Computed values

## SrAg3Se3 in R-3, Au substituting for Ag, 1 in 12
r²SCAN results
density of states within about 0.4 eV of the Fermi level: 0.640 states/eV per atom

## rhombohedral In3Se4 in R-3m, No. 166, sulfur at the selenium position (3-fold site), 1/16 substitution
r2SCAN+D3(BJ) results
density of states within about 0.4 eV of the Fermi level: 0.169 states/eV per atom

## τ4-Al3FeSi2 in Pbcn, No. 60, arsenic at the silicon position, 1/8 substitution
GGA-PBEsol results
density of states within about 0.4 eV of the Fermi level: 0.248 states/eV per atom

## tetragonal RhCa2 in I4/mcm, No. 140
HISS results
density of states within about 0.4 eV of the Fermi level: 0.423 states/eV per atom

## monoclinic V3Ti2C4 in C2/m, No. 12, tungsten at the vanadium position (5-fold site), 1/9 substitution
HISS results
density of states within about 0.4 eV of the Fermi level: 0.281 states/eV per atom

## tetragonal GaCuCa4 in I422, No. 97, neutral vacant gallium site, 24-atom simulation cell
HSEsol results
density of states within about 0.4 eV of the Fermi level: 0.675 states/eV per atom

## Sc4Rh2NiGa in R-3m, Hf substituting for Sc (next to 1 Ga, 3 Ni, 4 Rh and 6 Sc), 1 in 16
r²SCAN results
density of states within about 0.4 eV of the Fermi level: 0.554 states/eV per atom

## monoclinic La6PSb5 in C2/m, No. 12, calcium at the lanthanum position (site 2 of 2), 1/18 substitution
r²SCAN results
remark: doubtful
density of states within about 0.4 eV of the Fermi level: 0.275 states/eV per atom

## tetragonal NiMnBaP2 in I-4m2, No. 119, chromium at the manganese position, 1/5 substitution
SOGGA results
density of states within about 0.4 eV of the Fermi level: 0.606 states/eV per atom

## orthorhombic NaSi6 in Cmcm, No. 63
HSE03 results
density of states within about 0.4 eV of the Fermi level: 0.214 states/eV per atom

## TlFeS2 in C2/m, neutral S vacancy (site 1 of 2), 32-atom cell
r²SCAN results
remark: doubtful: the cells may be in different spin or electronic states, so their differences needn't come from the stated change
density of states within about 0.4 eV of the Fermi level: 0.381 states/eV per atom

## D0c AlPt3, nickel at the aluminum position, Ni doping level: 25%
AM05+SOC results
density of states within about 0.4 eV of the Fermi level: 0.923 states/eV per atom
net spin moment of the cell: 1.163 μB
largest spin moment on one atom: 0.645 μB
largest orbital moment on one atom, in size: 0.039 μB

## monoclinic Zn9Ru2La3 in C2/m, No. 12, yttrium at the lanthanum position (17-fold site), 1/6 substitution
BEEF-vdW results
density of states within about 0.4 eV of the Fermi level: 0.650 states/eV per atom

## hexagonal Sn3RhIr2Mg3 in P-62m, No. 189, neutral vacant iridium site, 27-atom simulation cell
r2SCAN+SOC results
density of states within about 0.4 eV of the Fermi level: 0.419 states/eV per atom

## Sr5BiAs2 in Fmmm, Zn substituting for As, 1 in 8
SOGGA11 results
density of states within about 0.4 eV of the Fermi level: 0.400 states/eV per atom

## Sr2AuZn4Al3 in P-4m2, neutral Sr vacancy, 40-atom cell
sX-LDA results
density of states within about 0.4 eV of the Fermi level: 0.384 states/eV per atom